First-principles data

* Sc2In2GaN5 (space group Cm), neutral vacancy on the nitrogen sublattice (V_N) (site 2 of 5), 30-atom cell, from the pure elements: PBEsol E_f 2.51 eV
* MgIr2Si (space group Fm-3m), neutral magnesium-on-silicon antisite defect (Mg_Si), 32-atom cell, from the pure elements: r2SCAN E_f -0.93 eV
* Nb2SSe3 (space group P3m1), neutral Se vacancy (site 3 of 3), 24-atom cell, from the pure elements: MACE-MPA-0 (machine-learned potential) (remark: doubtful: it includes the strain energy of another functional's geometry) E_f 2.30 eV
* WVS3Se (space group P3m1), neutral vacancy on the selenium sublattice (v_Se), 24-atom cell, from the pure elements: PBE+D3(BJ) E_f 2.79 eV
* Cu2AlGaS4 (space group P-3m1), neutral fluorine in an interstitial position (F_i), 32-atom cell, from the pure elements: SevenNet-0 (machine-learned potential) E_f -2.52 eV
* GaAlAs2 (space group P3m1), neutral Al vacancy, under -0.8% of biaxial strain in the (0001) plane, 36-atom cell, from the pure elements: PBE+D3 (remark: doubtful: it includes the strain energy of another functional's geometry) E_f 3.52 eV
* Ta3V (space group P2/m), neutral vanadium-on-tantalum antisite defect (14-fold site), under -0.8% of biaxial strain in the (001) plane ({211} on the underlying cubic axes), 32-atom cell, Ta-rich: PBEsol E_f -0.22 eV
* NbMoS2Se2 (space group P3m1), neutral vacancy on the selenium sublattice (V_Se) (next to 3 Nb), 24-atom cell, from the pure elements: optB88-vdW (remark: doubtful: it includes the strain energy of another functional's geometry) E_f 2.02 eV
* HfZrN2 (space group P4/nmm), neutral zirconium-on-hafnium antisite defect (Zr_Hf), 32-atom cell, from the pure elements: MACE-MPA-0 (machine-learned potential) E_f 0.11 eV
* NiSnO2Cl2 (space group Pmm2), neutral vacancy on the chlorine sublattice (V_Cl) (next to 2 Ni), 24-atom cell, from the pure elements: rev-vdW-DF2 E_f 2.10 eV
* NbWS2Te2 (space group P-6m2), neutral tungsten-on-tellurium antisite defect (W_Te), 24-atom cell, from the pure elements: SevenNet-0 (machine-learned potential) (remark: doubtful: it includes the strain energy of another functional's geometry) E_f 2.89 eV
* Y2O2Te (space group I4/mmm), neutral vacancy on the oxygen sublattice (V_O), 25-atom cell, from the pure elements: r2SCAN E_f 6.86 eV
* TiSnGe2O8 (space group Cmmm), neutral tin-on-germanium antisite defect (Sn_Ge), 24-atom cell, from the pure elements: r2SCAN (remark: doubtful: it includes the strain energy of another functional's geometry) E_f -0.06 eV
* SnSi2Ge3 (space group P3m1), neutral tin-on-germanium antisite defect (Sn_Ge) (site 1 of 6), 48-atom cell, from the pure elements: LDA E_f 0.22 eV
* GeSi3 (space group P3m1), neutral vacancy on the silicon sublattice (V_Si) (site 2 of 9), 48-atom cell, Si-rich: LDA (remark: doubtful: it includes the strain energy of another functional's geometry) E_f 2.51 eV
* BiSbTe3, neutral Te vacancy (next to 1 Bi and 2 Sb) in a sheet, 20-atom cell, from the pure elements: revPBE+D3(BJ) (remark: doubtful: it includes the strain energy of another functional's geometry) E_f 1.60 eV